Cr2Pd3Pt3 (Fmmm), no spin | DFT (PBEsol) | calculated E_g: 0.00 eV